Computed values

## Ca-Nb co-doped m-Hf₀.₅Zr₀.₅O₂ (P21/c), 6.25 cat% Ca and 12.5 cat% Nb, stress-free, one quasi-random Hf13Zr13Nb4Ca2O64 cell
r2SCAN+rVV10 results
effective coordination number (ECN) of Nb: 6.2
average bond distance of Nb to its bonded neighbors: 2.030 Å
effective coordination number (ECN) of Hf: 6.7
average bond distance of Hf to its bonded neighbors: 2.126 Å
effective coordination number (ECN) of Zr: 6.7
average bond distance of Zr to its bonded neighbors: 2.138 Å

## tetragonal P42/nmc HfO₂ co-doped with Nb on 3.12% of cation sites and N on 1.56% of anion sites, stress-free, one quasi-random Hf31NbO63N cell
r2SCAN+rVV10 results
effective coordination number (ECN) of Nb: 4.4
average bond distance of Nb to its bonded neighbors: 1.950 Å
effective coordination number (ECN) of Hf: 6.6
average bond distance of Hf to its bonded neighbors: 2.139 Å
effective coordination number (ECN) of O: 3.3
average bond distance of O to its bonded neighbors: 2.135 Å

## P21/c monoclinic Hf₀.₅Zr₀.₅O₂ with cation-site Nb (12.5%) and anion-site N (6.25%), stress-free, one quasi-random Hf14Zr14Nb4O60N4 cell
r2SCAN+rVV10 results
effective coordination number (ECN) of Nb: 6.5
average bond distance of Nb to its bonded neighbors: 2.070 Å
effective coordination number (ECN) of Hf: 6.7
average bond distance of Hf to its bonded neighbors: 2.128 Å
effective coordination number (ECN) of Zr: 6.7
average bond distance of Zr to its bonded neighbors: 2.140 Å

## t-Hf₀.₅Zr₀.₅O₂ (space group P42/nmc) with 12.5% Nb on the cation sublattice and 3.12% compensating cation vacancies per cation site, stress-free, one quasi-random Zr14Hf13Nb4O64 cell
r2SCAN+rVV10 results
remark: the tetragonal cell is distorted, and is tetragonal only on average
effective coordination number (ECN) of Nb: 5.3
average bond distance of Nb to its bonded neighbors: 1.968 Å
effective coordination number (ECN) of Hf: 6.8
average bond distance of Hf to its bonded neighbors: 2.144 Å
effective coordination number (ECN) of Zr: 6.4
average bond distance of Zr to its bonded neighbors: 2.136 Å

## P42/nmc tetragonal ZrO₂ containing 3.12% calcium and 6.25% niobium on the metal sites, stress-free, one quasi-random Zr29Nb2CaO64 cell
r2SCAN+rVV10 results
effective coordination number (ECN) of Nb: 4.4
average bond distance of Nb to its bonded neighbors: 1.924 Å
effective coordination number (ECN) of Zr: 6.8
average bond distance of Zr to its bonded neighbors: 2.157 Å
effective coordination number (ECN) of Ca: 7.7
average bond distance of Ca to its bonded neighbors: 2.340 Å

## P21/c monoclinic ZrO₂ with cation-site Nb (12.5%) and anion-site N (6.25%), stress-free, one quasi-random Zr28Nb4O60N4 cell
r2SCAN+rVV10 results
effective coordination number (ECN) of Nb: 6.5
average bond distance of Nb to its bonded neighbors: 2.071 Å
effective coordination number (ECN) of Zr: 6.7
average bond distance of Zr to its bonded neighbors: 2.142 Å
effective coordination number (ECN) of O: 3.4
average bond distance of O to its bonded neighbors: 2.133 Å

## P42/nmc tetragonal ZrO₂ containing 3.12% barium and 6.25% niobium on the metal sites, stress-free, one quasi-random Zr29Nb2BaO64 cell
r2SCAN+rVV10 results
remark: the tetragonal cell is distorted, and is tetragonal only on average
effective coordination number (ECN) of Nb: 4.7
average bond distance of Nb to its bonded neighbors: 1.941 Å
effective coordination number (ECN) of Zr: 6.6
average bond distance of Zr to its bonded neighbors: 2.152 Å
effective coordination number (ECN) of Ba: 7.9
average bond distance of Ba to its bonded neighbors: 2.524 Å

## tetragonal P42/nmc HfO₂ co-doped with Nb on 6.25% of cation sites and N on 3.12% of anion sites, stress-free, one quasi-random Hf30Nb2O62N2 cell
r2SCAN+rVV10 results
effective coordination number (ECN) of Nb: 4.6
average bond distance of Nb to its bonded neighbors: 1.957 Å
effective coordination number (ECN) of Hf: 6.5
average bond distance of Hf to its bonded neighbors: 2.132 Å
effective coordination number (ECN) of O: 3.2
average bond distance of O to its bonded neighbors: 2.124 Å

## polar orthorhombic (Pca21) HfO2 with Ca on 3.12% of the cation sites and Nb on 6.25% of the cation sites, stress-free, one quasi-random Hf29Nb2CaO64 cell
r2SCAN+rVV10 results
effective coordination number (ECN) of Nb: 6.6
average bond distance of Nb to its bonded neighbors: 2.048 Å
effective coordination number (ECN) of Hf: 6.7
average bond distance of Hf to its bonded neighbors: 2.130 Å
effective coordination number (ECN) of Ca: 6.8
average bond distance of Ca to its bonded neighbors: 2.291 Å

## Gd,Nb co-doped antipolar orthorhombic Pbca Hf₀.₅Zr₀.₅O₂ with 12.5% Gd and 12.5% Nb on the cation sites, stress-free, one quasi-random Hf12Zr12Gd4Nb4O64 cell
r2SCAN+rVV10 results
effective coordination number (ECN) of Nb: 6.5
average bond distance of Nb to its bonded neighbors: 2.047 Å
effective coordination number (ECN) of O: 3.3
average bond distance of O to its bonded neighbors: 2.136 Å

## t-ZrO₂ (space group P42/nmc) with 12.5% Nb on the cation sublattice and 3.12% compensating cation vacancies per cation site, stress-free, one quasi-random Zr27Nb4O64 cell
r2SCAN+rVV10 results
effective coordination number (ECN) of Nb: 5.2
average bond distance of Nb to its bonded neighbors: 1.967 Å
effective coordination number (ECN) of Zr: 6.5
average bond distance of Zr to its bonded neighbors: 2.144 Å
effective coordination number (ECN) of O: 3.1
average bond distance of O to its bonded neighbors: 2.115 Å